First-principles data

We ran rev-vdW-DF2 on adsorbed Br atom on the bare (111) surface of rhodium (surface coverage 1.01 /nm²) and found that its shortest bond from adsorbate Br to surface Rh is 2.54 Å.
We ran transition-state theory on ωB97M-V//r²SCAN+rVV10 on the reaction CH3(g) + H* → CH4(g) (abstraction by a radical) at a surface N adatom on GaN(0001)-(2×2):H with N adatoms (slab model with a 1.05 nm² lateral cell) (remark: r2SCAN+rVV10 missed its lab check on barriers; a higher saddle may lie on the way; an electron probably moves on adsorption; the barrier may be largely the molecule's release from another site; the surface has already gained unpaired spins) and found that its log10 of the rate coefficient in s⁻¹ for crossing the barrier out of the adsorbed state at 700 °C is 5.7, its log10 of the rate coefficient in s⁻¹ for crossing the barrier out of the adsorbed state at 900 °C is 7.1 and its log10 of the rate coefficient in s⁻¹ for crossing the barrier out of the adsorbed state at 1100 °C is 8.0.
We ran harmonic transition-state theory on r²SCAN+rVV10//rev-vdW-DF2 on H abstraction from Ru(acac)3* by the Ru(0001) surface to form Ru(CH3C(O)CHC(CH2)O)(acac)2* and H* (acac: acetylacetonate) (remark: the same calculation in rev-vdW-DF2 missed its lab check on barriers; an adsorbed state has a lower form, perhaps behind a barrier) and found that its log10(k_f/s⁻¹) at 200 °C is 13.0, its log10(k_f/s⁻¹) at 300 °C is 13.1 and its log10(k_f/s⁻¹) at 400 °C is 13.1.
When cleavage through a sheet of Be on Co sites in the (0001) plane of Co (space group P63/mmc) (4.78 Be per nm² or 1 per 4 primitive cells of the plane, neutral cell, cut between atomic planes 1.98 Å apart) is calculated with r²SCAN+rVV10 on rescaled PBEsol geometries (remark: not checked against measurements), the relaxed work of separation W_sep (both surfaces combined) is 4.96 J m⁻².
When TiI4 adsorbed on Si(100)-(2×1), with one Cl on each dimer atom (coverage 0.85 per nm², intact) is calculated with r²SCAN+rVV10 (remark: at best metastable, as a reacted form is lower in r2SCAN+rVV10), the net Bader charge of the adsorbate is 0.03 e and the vacuum level shift ΔE_vac due to adsorption is 0.05 eV.
We ran r²SCAN+rVV10 on O-deficient, In-doped monoclinic ZrO2 (P21/c), 6.25% of cation sites holding In and 1.56% of O sites empty for charge neutrality (+2% biaxial strain relative to the polar phase's (001) plane, lowest-energy orientation for this phase, one Zr30In2O63 SQS cell) (remark: not checked against measurements) and found that its minimum pseudocubic lattice parameter is 5.159 Å, its length of the middle pseudocubic axis is 5.170 Å and its longest pseudocubic lattice parameter is 5.375 Å.
When the Ge_As defect in gallium(III) arsenide ([defect] = 1×10²⁰ cm⁻³, q = -1, ignoring scattering from mobile carriers) is calculated with PBEsol (partly with r²SCAN force constants) + T-matrix and Boltzmann transport (remark: the same calculation in r2SCAN missed its lab check on dopants that give free carriers; the defect's scattering is probably a little low; the change in the bonds probably reaches beyond the atoms calculated), the lattice thermal conductivity (T = 300 K, boundary mean free path Λ_b = 20 nm) is 5.84 W m-1 K-1, the lattice thermal conductivity (T = 300 K, boundary mean free path Λ_b = 100 nm) is 12.6 W m-1 K-1 and the lattice thermal conductivity (T = 300 K, boundary mean free path Λ_b = 1000 nm) is 23.7 W m-1 K-1.
We ran harmonic transition-state theory on r²SCAN+rVV10//rev-vdW-DF2 on CCHCHCHC(C)CC(ads) → CCHCHCHCC(ads) + C2(ads) on Mo(321) (remark: the same calculation in rev-vdW-DF2 missed its lab check on barriers) and found that its log10(k_f/s⁻¹) at 200 °C is 9.7, its log10(k_f/s⁻¹) at 300 °C is 10.3, its log10(k_f/s⁻¹) at 400 °C is 10.8 and its log10(k_rev/s⁻¹) at 300 °C, per site at unit coverages is 2.2.
We ran rev-vdW-DF2 on SiF3CH3* on Si-terminated t-MoSi2(112) (remark: this method missed its lab check on binding energies) and found that its adsorption Gibbs free energy ΔG_ads(T, p) at T = 200 °C and p = 10 Pa, harmonic approximation is 0.83 eV, its adsorption Gibbs free energy ΔG_ads(T, p) at T = 300 °C and p = 10 Pa, harmonic approximation is 1.06 eV and its adsorption Gibbs free energy ΔG_ads(T, p) at T = 400 °C and p = 10 Pa, harmonic approximation is 1.28 eV.
We ran ωB97M-V//ωB97X-D3(BJ) on ion-pair production in the gas phase (e + CuO2 → CuO⁺ + O⁻ + e) (remark: not checked against measurements; the double hybrid and the other functionals disagree; a ground state's spin is unsure) and found that its thermodynamic threshold energy at 0 K is 10.34 eV.
When fluorine interstitial defect in amorphous In-Ga-Zn oxide of metal composition In:Ga:Zn = 1:4:1 (site of a threefold-coordinated fluoride anion at charge -1, F bound to Ga at 1.95 Å and In at 2.33 and 2.38 Å, E_F at the bottom of the conduction band, with respect to ½F2) is calculated with r²SCAN (remark: a learned potential made the glass; not checked against measurements; one site in one model), the formation energy of the defect in the -1 charge state is -3.73 eV.
When gaseous AlMe2(iPr) (name: isopropyldimethylaluminium) is calculated with B2GP-PLYP-D3(BJ)//ωB97X-D3(BJ) (remark: not checked against measurements; the ion is at best metastable), the adiabatic electron affinity (EA_a) is 0.01 eV and the vertical photodetachment energy of the anion is 0.71 eV.